* AlH3(N(CH3)3) adsorbed on Al-terminated Al3Ti(110) precovered with 7.1 CH3 per nm², 1.4 nm² cell: rev-vdW-DF2 (remark: an adsorbed state may be short-lived; the layer has a lower arrangement that the search missed; the search may have missed a lower arrangement of the layer; the layer is metastable) work-function difference between the surface with and without the adsorbate -0.83 eV, highest harmonic vibrational frequency of the adsorbate 3103 cm⁻¹
* TiSi2 (Fddd), free-standing 3.1 nm thick (111) film, with a the shortest axis and c the longest, 50 atomic layers, both faces Si-terminated and cut 0.28 Å above the next Si layer, 300 K, current along [1-10], by projection on atomic spheres: DFT-r2SCAN (remark: partly reconstructed from the ideal cut) fraction of the ballistic conductance carried by surface states (more than 75% of their weight within 5 Å of the surface) 1 %
* aqueous reaction of H₂O₂ with Ge(GeH₃)₃-GeH₃ (a model cluster for germanium) that oxidizes the Ge–Ge bond, one-step oxidation, [etchant] = 1 M, 3 extra explicit H2O: ωB97M-V/C-PCM//B3LYP-D4 (remark: this method missed its lab check; ωB97M-V's barriers for Ge and SiGe are far above those from measured etch rates) common logarithm of the transition-state theory (TST) rate per bond per second in 1 molar etchant at 25 °C -18.7
* wurtzite GaN (P63mc), interstitial Ir, charge 0, spin 1/2, about Cs symmetry, nucleus: Ir with 3 N at 1.99 to 2.44 Å and 5 Ga at 2.21 to 2.58 Å, part of the defect and with the most spin: DD-PBE0 on HSE06 geometries (remark: transition-metal guests' couplings missed their lab check; the orbital term is left out, and may be large; the isotropic part lacks core polarization) anisotropic ¹⁹³Ir hyperfine constant b (A∥ = a + 2b) -17.1 MHz
* short-circuited Ag(111)/Pca2_1-Hf₀.₅Zr₀.₅O₂(001)/Ag(111) heterostructure, 8 cation planes thick, ordered alloy, fcc Ag strained to fit the film, abrupt single-domain model, polarization counted from cubic fluorite, polarized from bottom to top, with one O moved from the film's outermost layer into the electrode at the top interface, one per 79 Å², neutral cell, planes counted from the interface that the polarization points away from: r²SCAN+rVV10 (remark: not checked against measurements) out-of-plane polar displacement of cations relative to anions in cation layer 2 0.31 Å, out-of-plane polar displacement of cations relative to anions in cation layer 3 0.32 Å, out-of-plane polar displacement of cations relative to anions in cation layer 4 0.31 Å, out-of-plane polar displacement of cations relative to anions in cation layer 5 0.32 Å, out-of-plane polar displacement of cations relative to anions in cation layer 6 0.33 Å, out-of-plane polar displacement of cations relative to anions in cation layer 7 0.34 Å
* Si dangling bond backed by two Si and one O near the SiO₂/Si₀.₇₅Ge₀.₂₅(001) interface, with the Si₀.₇₅Ge₀.₂₅ strained to Si, 0.7 Å into the Si0.75Ge0.25 from interface 2, total charge 0, reaction: Si• + HF → Si-F + H: HISS (remark: one path at one site in one model; not checked against measurements) reaction energy at infinite separation of reactants and products 0.21 eV
* crystalline silicon (Fd-3m) with 3.9×10²⁰ cm⁻³ of vanadium impurities occupying 0.781% of the lattice sites, neutral dopants arranged periodically, fixed undoped r2SCAN cell, without spin-orbit interaction: LAK on r²SCAN geometries (remark: not checked against measurements; its carriers are neither clearly free nor bound; the valence band edge is ill-defined) mean energy of the majority-spin V d level in the conduction band above the valence band edge 1.63 eV, lower edge of the majority-spin V d band in the conduction band relative to the VBM 1.35 eV, E_top(majority-spin V d, CB) − E_VBM 2.07 eV, occupancy of the majority-spin V d-like state in the CB 0.0 %, share on V of the majority-spin V d level in the conduction band 42 %
* a regular Ge-Ge bond with added 2 H near the interface of nitrided GeO2 on Ge(001), 1.1 Å into the Ge from interface 2: DFT-r2SCAN (remark: one site in one model; not checked against measurements) passivation reaction energy ΔE_r (products minus reactants, H₂ molecules as the atom reservoir, E_F at mid-gap of Ge) 0.53 eV
* amorphous oxide with a metal composition of In:Ga:Zn = 1:2:1, O atom (bonded to 3 In and 1 Zn; 3.30 Å from the defect) at an O vacancy with one H 2.3 Å away (charge -1; as H on metal; the missing O was bonded to 1 In, 2 Ga and 1 Zn; the metals nearest to the vacant site are Ga at 1.6 Å, In at 1.7 Å, Ga at 2.5 Å, Zn at 2.6 Å and In at 3.7 Å): HSE06 on r²SCAN geometries (remark: such values missed their lab check; a learned potential made the glass; metals trap two of the electrons, and in HSE06 such forms are almost never as stable as charge +1) ¹⁷O QCC (C_Q) -3.55 MHz
* cubic diamond (C), N–N defect pair (N(C)–N(C)), D_3d configuration in charge state +1: PBEsol at r²SCAN's lattice average N–C distance over 3 neighbors for the second of the defect's two N atoms 1.476 Å, ⟨d(N–C)⟩ over 3 C neighbors of one of the defect's two N atoms 1.476 Å
* reaction of the SiO₂ model cluster Si(OSiH₃)₂(OH)-OH with HF₂⁻ and NH₄⁺ in water that breaks the Si–O bond, 3 additional explicit water molecules, 1 M preassociated etchant, associative pathway: PBE0-D3(BJ)/SMD//B3LYP-D4 (remark: this method missed its lab check) ΔG‡ at 25 °C (maximum rise in G from the reactants or any prior minimum) 57.4 kJ mol⁻¹, lg(k/s⁻¹) per bond from Eyring theory at 25 °C and c(preassociated etchant) = 1 mol/L 2.7
* Ru(0001), with a quarter layer of O in hcp hollows (2×2), band of the symmetric Ru-O stretch of O bonded to three Ru and Ti (the lower in wavenumber of 2 such; one mode per cell) at the reacting site after the step TiCl4 → TiCl3* + Cl*, 1.0 nm² cell: DFT-PBEsol (remark: not checked against measurements; the product may have lower forms) infrared intensity I_⊥ (per cell, field perpendicular to the surface plane) 1.1 km/mol
* W₂C (P3̄1m), Clᵢ migration: DFT-r2SCAN (remark: not checked against measurements; the barrier for three-dimensional diffusion is at rougher settings; reaching this path from the most stable site may cost more) migration energy for three-dimensional diffusion excluding zero-point energy 2.21 eV, E_m (3D diffusion, with ZPE) 2.20 eV
* oxidative reaction between the HO₂⁻ ion and the Si–H bond of SiH(SiH₃)₂–H (a molecular model of silicon) in aqueous medium, extra explicit H2O: 6, etchant: 1 mol/L, reaction type: multistep oxidation: LC-ωPBE-D3(BJ)/SMD//B3LYP-D4 (remark: this method missed its lab check; the change with temperature is unreliable) common logarithm of the transition-state theory (TST) rate per bond per second in 1 molar etchant at 80 °C -5.1
* beta-Si₃N₄ (P6₃/m), C substitutional on Si, spin state with total moment 0 μB for defect charge -2 and 1 μB for defect charge -3: DFT-r2SCAN (remark: one charge is never the lowest (negative U); one vibration describes it poorly; from an extrapolated curve; such barriers missed their lab check, and real ones can be far lower) Marcus-theory energy barrier to electron capture, initial charge -2 0.36 eV
* Si atom occupying an Mo site in amorphous Mo₂C, sample mean, one value per site: DFT-r2SCAN (remark: not checked against measurements; a learned potential made the glass) substitution energy with bulk Si and bulk Mo as reference states 0.13 eV
* transition state 2 in the cleavage of the Si-Si bond of Si(SiH₃)₂(OH)-SiH₃, a cluster model of Si, by H2O in aqueous solution, 6 further explicit waters, in pure water, associative path; at this point: H transfer: ωB97M-V/SMD//B3LYP-D4 Wiberg bond index of the Si–Si bond to the leaving group 0.42, q_IAO(central Si) 0.89 e, IAO-derived partial atomic charge on the Si being displaced -0.08 e
* silicon dangling bond with two Si neighbors and one O neighbor, near the interface between Si(001) and SiO₂, 1.2 Å into the Si from interface 1, total charge 0, reaction: Si-F + H2O → Si-OH + HF: HISS + transition-state theory with a kT/h prefactor (remark: one path at one site in one model; an end point may not be fully relaxed; not checked against measurements) log10 of the forward rate constant (s⁻¹) from the ZPE-corrected barrier at 125 °C -6.7, log10 of the forward rate constant (s⁻¹) from the ZPE-corrected barrier at 400 °C 1.5, zero-point-corrected log10 of the reverse reaction rate in s⁻¹ at 125 °C -1.1, zero-point-corrected log10 of the reverse reaction rate in s⁻¹ at 400 °C 4.9
* CH₃CH(CH₃)NH₂ surface species on a Ni₂Al₃(101̄1) slab with aluminum termination: detailed balance with unit sticking on RPBE//rev-vdW-DF2 (remark: the same calculation in rev-vdW-DF2 missed its lab check on binding energies) log10 of the desorption rate constant in s⁻¹ at 200 °C 10.4, log10 of the desorption rate constant in s⁻¹ at 300 °C 11.5, log10 of the desorption rate constant in s⁻¹ at 400 °C 12.2
* isolated H atom on unsupported monolayer MoS₂ (1H phase) with one upper-surface S vacancy: r²SCAN+rVV10 zero-point correction to the barrier to pass through the sheet from where it lands (from above) 0.01 eV
* interstitial N near the interface of HfO2/SiO2 on Si(001) (model 2), 0.3 Å into the amorphous SiO2 from interface 3, the second interface of SiO2 with HfO2, bonded to 1 Hf + 1 O + 1 Si at charge 0, bonded to 1 O + 2 Si at charge -1: DFT-HSE06 (remark: one site in one model; this method missed its lab check) isotropic N-14 hyperfine coupling constant of the atom with the largest spin density, charge state 0 27.8 MHz
* amorphous oxide with a metal composition of In:Ga:Zn = 2:3:1, O atom (bonded to 1 In and 2 Ga at 1.84 to 2.19 Å), quenched sample no. 6, free of defects: r²SCAN with semicore states (remark: such values missed their lab check; a learned potential made the glass) ¹⁷O QCC (C_Q) 4.98 MHz
* Al7BN8 (Cm), Sc on Al's site, an ordered alloy, on the 4b site with 4 N neighbours at a mean 1.90 Å, with the pure elements as reservoirs: rev-vdW-DF2 with HSE06 band edges (remark: not checked against measurements) midgap formation energy 0.17 eV, equilibrium charge state for a mid-gap Fermi level 0.00 e
* amorphous In-Ga-Zn oxide (In:Ga:Zn = 5:1:6), In atom (bonded to 5 O; 2.97 Å from the defect) at an O vacancy holding one H (charge -1; as H on metal; the missing O was bonded to 3 In and 1 Ga; nearest metals In at 2.2 Å, In at 2.6 Å, Ga at 2.7 Å, In at 2.8 Å and In at 3.3 Å): DFT-r2SCAN (remark: not checked against measurements; a learned potential made the glass; it may ionize in a larger cell; metals trap two of the electrons, and in HSE06 such forms are almost never as stable as charge +1; without the cell's charged background, about 0.2 eV higher per unit of positive charge; with the core hole its sign may differ) ΔE_B(In 1s, initial state) with respect to the pristine-film In average -0.26 eV, initial-state contribution to the In 1s binding energy shift, referenced to the same atom with no defect present -0.37 eV
* amorphous InGaZnO₄ with 6.9 OH/nm², band of the Ga-O stretch of OH bonded to Ga (the higher in wavenumber of 2 such; one mode per cell) at the reacting site before the step O-H* + TiCl4 → O-TiCl3* + HCl, 1.2 nm² surface cell: r²SCAN+rVV10 (remark: such values missed their lab check in r2SCAN+rVV10; one small patch, and a learned potential made the glass) harm. freq. 683 cm⁻¹, harmonic vibrational frequency upon H-to-D isotopic substitution 668 cm⁻¹
* regular As-As bond with added 2 F near the interface of Al₂O₃ on As-terminated In₀.₅Ga₀.₅As(001), 1.2 Å inside In₀.₅Ga₀.₅As from interface 2, where its bottom As-terminated (001) surface meets Al₂O₃: TASK (remark: one site in one model; one charge is only metastable; the passivant doesn't stay bonded at the defect; includes a wider rearrangement of the stack; the same calculation in HSE06 missed its lab check) E(0/-1) − E_V, with E_V of In₀.₅Ga₀.₅As -0.36 eV
* amorphous oxide with a metal composition of In:Ga:Zn = 1:4:1, Ga atom (bonded to 5 O; 3.66 Å from the defect) at interstitial H (charge +1; as a hydroxyl; nearest metals Ga at 2.4 Å, Ga at 2.4 Å, Ga at 2.7 Å, In at 3.1 Å and Ga at 3.1 Å): DFT-r2SCAN (remark: not checked against measurements; a learned potential made the glass; without the cell's charged background, about 0.2 eV higher per unit of positive charge; with the core hole its sign may differ) ΔE_B(Ga 1s, initial state) with respect to the pristine-film Ga average 0.07 eV, initial-state contribution to the Ga 1s binding energy shift, referenced to the same atom with no defect present 0.19 eV
* GaAs (F4̄3m), O interstitial at the Ga-core 90° Shockley partial dislocation, Burgers vector 1/6⟨112⟩, line along ⟨110⟩, glide plane (111), core structure: glide set, with the double-period reconstruction, one defect per 16.0 Å of line: DFT-r2SCAN (remark: this method missed its lab check in Si) E_b to the dislocation (q = 0, E_b > 0 attractive) 1.41 eV
* amorphous Ga-Zn oxide (Ga:Zn = 2:1), O atom (bonded to 2 Ga and 1 Zn; 3.99 Å from the defect) at an O vacancy with one H 3.5 Å away (charge -1; as H on metal; the missing O was bonded to 2 Ga and 1 Zn; the metals nearest to the vacant site are Ga at 1.3 Å, Ga at 1.8 Å, Zn at 2.1 Å, Ga at 3.2 Å and Ga at 3.5 Å): DFT-r2SCAN (remark: such values missed their lab check; a learned potential made the glass; metals trap two of the electrons) ¹⁷O QCC (C_Q) 5.01 MHz, quadrupole asymmetry parameter η 0.89
* reaction Ni(tmeda)Cl2(g) + 8/3 SiH3CH3(g) → NiSi2(s) + tmeda(g) + 2/3 SiHCl3(g) + 4/3 C2H4(g) + 5 H2(g), tmeda: tetramethylethylenediamine: optB88-vdW//rev-vdW-DF2 (remark: this method missed its lab check, putting depositions too far uphill) reaction energy (electronic) 0.50 eV, reaction free energy ΔG(T = 200 °C, p_i = 1 bar for each gas) -2.44 eV, reaction free energy ΔG(T = 300 °C, p_i = 1 bar for each gas) -2.95 eV, reaction free energy ΔG(T = 400 °C, p_i = 1 bar for each gas) -3.46 eV
* amorphous oxide with a metal composition of In:Ga:Zn = 2:2:1, O atom (bonded to 2 In and 1 Ga; 3.11 Å from the defect) at interstitial H (charge -1; as a hydroxyl; nearest metals In at 2.6 Å, Ga at 2.7 Å, In at 2.8 Å, Ga at 2.8 Å and In at 2.8 Å): DFT-r2SCAN (remark: such values missed their lab check; a learned potential made the glass; metals trap two of the electrons, and in HSE06 such forms are almost never as stable as charge +1; includes a lasting rearrangement of the glass) ¹⁷O QCC (C_Q) 4.58 MHz, quadrupole asymmetry parameter η 0.72
* InAs (F4̄3m), compression ∥ [111], all other σ_ij = 0: DFT-r2SCAN lowest vibrational frequency of a small supercell strained 12% in compression (rigid translations removed, imaginary shown as negative) 1.15 THz, lowest vibrational frequency of a small supercell strained 18% in compression (rigid translations removed, imaginary shown as negative) 0.86 THz